Cl adsorbed on the clean m-HfO2(001) surface (coverage of 0.95 × 10¹⁴ cm⁻²) was studied in RPBE-D3//r²SCAN+rVV10 (remark: not checked against measurements; the surface is metastable, as it has a lower form; a bond of the surface opens), where its E_slab+ads − E_slab − E_ads,free equals -1.83 eV and its ΔE_ads relative to ½ Cl2(g) equals -0.53 eV.
Within r²SCAN+rVV10, the reaction O(g) → O(surface) on monolayer MoS2, after adsorbing 5.7 O per nm² (1.40 nm² cell) (remark: not checked against measurements; a rebuilt layer, which a real surface needn't reach) is found to have an average ΔE of reaction over the coverage range from zero to the present coverage of -3.87 eV.
A C atom (bonded to 3 H and C; one of 2 alike) of intact adsorbed 3-hexyne on clean TiN(100) slab (coverage 0.86 × 10¹⁴ cm⁻²) was studied in r²SCAN+rVV10 (remark: a bond of the surface opens), where its length of the shortest carbon–hydrogen bond equals 1.09 Å, its d_max(C–H) equals 1.10 Å, its bonded C–C distance equals 1.53 Å and its z − z(top heavy atom of the adsorbate-free surface) equals 3.4 Å.
Within LAK, F on O's site in a stack of amorphous SiO2 between Ru(0001) electrodes with 1.1 more O per nm² (10.4 Å from the electrode's outer plane at interface 1, in the amorphous SiO2, at a site bonded to 2 Si, 10.5×10¹³ per cm²) (remark: one site in one model; the defect moves or rebonds away from this site; a lone defect's would differ; not checked against measurements) is found to have a defect formation energy at the electrode Fermi level, referenced to F2 and O2 molecules of 2.09 eV.
Within r2SCAN meta-GGA, the V_Al–C complex in intermetallic NiAl (space group #221) (C with 5 Ni and 1 Al neighbors, host Ni shifted off the regular lattice positions) (remark: not checked against measurements; the lone vacancy reconstructs, with one Ni atom moved from its own site to a site of Al) is found to have an Eb of interstitial C to the vacancy (no ZPE, Eb > 0 for attraction) of 1.31 eV and an interstitial C–vacancy binding energy including zero-point energy (positive = attractive) of 1.31 eV.
IrCl adsorbed on Ir(111) was studied in rev-vdW-DF2 (remark: this method missed its lab check), where its formation energy w.r.t. Ir(s) + HCl(g) + H2(g) equals 0.02 eV.
A gain peak (mostly the antisymmetric deformation of CH3 bonded to C) in the infrared difference spectrum (after less before, reacting groups only, field normal to the surface, 20 cm-1 line width) of the step Hf(NEtMe)4 → Hf(NEtMe)3* + NEtMe* on clean β-Si3N4(0001) surface (lateral cell size 1.5 nm²) was studied in r²SCAN+rVV10 (remark: such values missed their lab check in r2SCAN+rVV10; the product may have lower forms), where its harmonic frequency equals 1479 cm^-1.
Within scalar-relativistic r²SCAN, an isolated system of one neutral chlorine atom and one neutral rubidium atom (spin treatment: unrestricted, state: lowest found) is found to have an expectation value of S² at a separation of 1.1 Å of 2.00, an expectation value of S² at a separation of 1.2 Å of 0.00, an expectation value of S² at a separation of 1.3 Å of 0.00, an expectation value of S² at a separation of 1.4 Å of 2.00, an expectation value of S² at a separation of 1.5 Å of 2.00 and an expectation value of S² at a separation of 1.6 Å of 0.00.
Within RPBE//rev-vdW-DF2, the reaction OCHNCH(O)CO* → OCHNCHCO* + O* on Cu(111) (remark: not checked against measurements) is found to have a ΔE_rxn (species adsorbed separately) of 0.55 eV.
a bilayer of MoSSe (S-Mo-Se from the bottom) on MoSSe (Se-Mo-S from the bottom) sliding from AbA BcB to AbA CaC stacking (site order: bottom to top, uppercase = anion) was studied in r²SCAN+rVV10 (remark: not checked against measurements), where its areal sliding energy barrier equals 1.747 meV Å⁻², its critical shear stress for interlayer sliding equals 471 MPa, its 2D elastic stiffness constant C11 of the monolayer equals 132.2 N/m and its 2D elastic stiffness constant C12 of the monolayer equals 31.5 N/m.
an isolated system of one neutral silver atom and one neutral tin atom (CM-frame energies, classical scattering off the repulsive wall of the lowest electronic state found) was studied in scalar-relativistic PBE0 (remark: not checked against measurements), where its diffusion cross-section Q⁽¹⁾ at E = 100 eV equals 5.37 Å², its diffusion cross-section Q⁽¹⁾ at E = 300 eV equals 3.52 Å², its diffusion cross-section Q⁽¹⁾ at E = 1000 eV equals 1.96 Å² and its diffusion cross-section Q⁽¹⁾ at E = 3000 eV equals 1.07 Å².
Within HSE06 + Boltzmann transport with a constant relaxation time, YNi2B2C (space group I4/mmm) (r2SCAN structure) (remark: the same calculation in r2SCAN missed its lab check on Hall coefficients for a constant mean free path) is found to have an ordinary RH at 295 K (H ∥ a, low-field limit, negative if electron-like) of -1.61 ×10⁻¹⁰ m³/C, a low-field ordinary Hall coeff. (295 K, B ∥ c, n-type negative) of -2.03 ×10⁻¹⁰ m³/C and a directional mean of the ordinary Hall coefficient for ωcτ ≪ 1 at 295 K (RH < 0 for electrons) of -1.75 ×10⁻¹⁰ m³/C.
Within r2SCAN meta-GGA, substitutional B on the Al site (B(Al)) in zinc blende AlAs (space group #216) (zero net charge) is found to have a diagonal element of the isotropic on-site force-constant matrix of B of 9.5 eV/Å².
wurtzite-structure AlN containing 16.7 at.% calcium and 16.7 at.% silicon relative to total cations ((0001) film, biaxial strain ε = -3%, one Al32Ca8Si8N48 quasirandom cell, no domain walls) was studied in r2SCAN meta-GGA (remark: not checked against measurements; functionals disagree widely), where its stress-form piezoelectric constant (e33) equals 0.13 C/m2.
Within r2SCAN meta-GGA, Co(i) migration in tetragonal rutile SnO2 (path: the lowest for long-range travel along one line, charge +2) (remark: not checked against measurements) is found to have an activation energy for migration of 0.22 eV and an activation volume for migration (positive when the barrier increases with pressure) of 1.6 Å3.
An O atom (bonded to 4 In and 1 Ga; to 3 In and 1 Ga without the defect; 3.34 Å from the defect) at interstitial H (charge -1; as a hydroxyl; nearest metals Ga at 2.5 Å, In at 2.7 Å, In at 3.0 Å, In at 3.0 Å and In at 3.3 Å) in amorphous phase of In-Ga-Zn-O with 3:1:1 cation stoichiometry was studied in HSE06 on r²SCAN geometries (remark: such values missed their lab check; a learned potential made the glass; it may ionize in a larger cell; metals trap two of the electrons, and in HSE06 such forms are almost never as stable as charge +1; includes a lasting rearrangement of the glass; the sign means little, as η is near 1), where its ¹⁷O quadrupole coupling constant (C_Q) equals 1.77 MHz.
Within a collision-limit estimate on PBE0-D3(BJ), the gas-phase reaction P(NMe2)2 → P(NMe2) + NMe2 (remark: not checked against measurements) is found to have an upper-bound log10 k(p→∞) at 200 °C, with k in s⁻¹ of -10.9, an upper-bound log10 k(p→∞) at 300 °C, with k in s⁻¹ of -5.7 and an upper-bound log10 k(p→∞) at 400 °C, with k in s⁻¹ of -2.1.
Within binary-encounter-Bethe (BEB) theory on Hartree-Fock orbitals with an ωB97M-V threshold, gaseous GaMe2Cl (name: chlorodimethylgallium) (remark: not checked against measurements) is found to have an electron-impact TICS at 12 eV of 0.247 Å², an electron-impact TICS at 15 eV of 1.43 Å², an electron-impact TICS at 20 eV of 4.32 Å², an electron-impact TICS at 30 eV of 8.14 Å², an electron-impact TICS at 50 eV of 11.3 Å² and an electron-impact TICS at 70 eV of 11.9 Å².
Within DFT-LDA, wurtzite AlN alloyed with In at 33.3% of the cation sites ((0001) film, +3% epitaxial strain, one Al32In16N48 SQS supercell) (remark: not checked against measurements) is found to have a unit-cell parameter a of 3.316 Å and a cell parameter c of 5.089 Å.
Within r²SCAN+rVV10, Pca2₁ ZrO2 with 18.8% Ti on the cation sites (zero pressure, one Zr26Ti6O64 SQS) is found to have a volume per cation site of 33.18 Å3 and a mean polar shift of the anions from ideal fluorite positions of 0.250 Å.
the reaction CH2CCH* → CH2CC* + H* on Al/Ir-terminated IrAl(110) was studied in rev-vdW-DF2 (remark: a much lower path may exist), where its C–H distance in the transition state, breaking bond equals 1.51 Å, its magnitude of the imaginary vibrational wavenumber at the saddle point, slab kept rigid equals 699 cm^-1, its Q_ads^TS (Bader, net) equals -0.91 e and its ZPE correction to the forward barrier equals -0.16 eV.
The reaction Mo(C6H6)2 → C12H11Mo* + H* (by C-H scission) on OH-terminated a-WO3 (4.1 OH/nm²) as a model for tungsten native oxide (lateral cell area: 1.46 nm²) was studied in rev-vdW-DF2//r²SCAN+rVV10 (remark: r2SCAN+rVV10 missed its lab check on barriers; a higher saddle may lie on the way; a lower path may exist; an electron probably moves on adsorption; may be too low, as electrons probably enter the slab's coarsely sampled conduction band; one patch of a glass that a learned potential made; the adsorbed molecule is an ion; the path was followed in a higher electronic state), where its activation energy from the adsorbed state equals 1.62 eV.
Within TASK, an N dangling bond (backed by three Ga) with S in place of the N near the interface of Al2SiO5 on GaN(0001) (1.2 Å deep in GaN, interface 2, N-face (000-1) GaN/Al2SiO5) (remark: one site in one model; one charge is only metastable; the same calculation in HSE06 missed its lab check) is found to have a +2/+1 trap level above the GaN valence band edge of -1.14 eV.
the gas-phase dissociative electron attachment e⁻ + SnCl2(OtBu) → SnCl2⁻ + OtBu was studied in r²SCAN-D4//ωB97X-D3(BJ) (remark: not checked against measurements), where its thermochemical threshold at 0 K equals -0.20 eV.
Within r²SCAN+rVV10, an isolated Ar atom on free-standing pristine single-layer 1H-MoSe2 (at the maximum of the minimum-energy path through the sheet) is found to have a net spin magnetic moment μs of 0.00 μB.
Within LAK + Boltzmann transport with a constant relaxation time, Zr2PbC MAX phase (geometry optimized at the r²SCAN level) (remark: the same calculation in r2SCAN missed its lab check on Hall coefficients for a constant mean free path; so anisotropic that a polycrystal's value can lie far from the mean) is found to have an ordinary RH at 295 K (H ∥ a, low-field limit, negative if electron-like) of -5.85 ×10⁻¹⁰ m³/C, a low-field ordinary Hall coeff. (295 K, B ∥ c, n-type negative) of -1.65 ×10⁻¹⁰ m³/C and a directional mean of the ordinary Hall coefficient for ωcτ ≪ 1 at 295 K (RH < 0 for electrons) of -4.45 ×10⁻¹⁰ m³/C.
Within r²SCAN-D4//ωB97X-D3(BJ), ion-pair production in the gas phase (e + IrH(CO) → Ir(CO)⁺ + H⁻ + e) (remark: not checked against measurements; includes a large, rough spin-orbit shift) is found to have a thermochemical threshold at 0 K of 10.85 eV.
Within HSE06 on r²SCAN geometries, an O atom (bonded to 2 In and 2 Zn; 3.68 Å from the defect) at interstitial H (charge +1; as a hydroxyl; nearest metals Ga at 2.5 Å, Zn at 2.6 Å, Zn at 2.6 Å, Zn at 2.7 Å and Zn at 2.7 Å) in amorphous phase of In-Ga-Zn-O with 1:3:2 cation stoichiometry (remark: such values missed their lab check; a learned potential made the glass) is found to have a ¹⁷O quadrupole coupling constant (C_Q) of 2.56 MHz.
Within ωB97X-D3(BJ), gaseous Sn(NMe2)⁺ (singlet, cation of: (dimethylamido)tin) is found to have an internuclear separation R(Sn–N) of 1.950 Å.
Within HSE06 on r²SCAN geometries, an O atom (bonded to 2 In and 2 Zn at 1.89 to 2.19 Å) in amorphous ternary oxide containing indium and zinc in a mole ratio of 2 to 1 (defect-free, melt-quenched sample 2) (remark: such values missed their lab check; a learned potential made the glass) is found to have a ¹⁷O quadrupole coupling constant (C_Q) of 2.53 MHz.
Within r²SCAN+rVV10 on r²SCAN geometries, an extra Li atom in amorphous Al2SiO5 (Fermi level at mid-gap) (remark: not checked against measurements; a learned potential made the glass) is found to have an energetically favored charge state of 1 e.
the reaction MoO2I2(g) + 3/2 N2H4(g) → Mo(s) + 3/2 N2(g) + 2 H2O(g) + 2 HI(g) was studied in ωB97M-V with measured sublimation enthalpies (remark: this method missed its lab check), where its reaction enthalpy ΔH at T = 298 K equals -2.38 eV.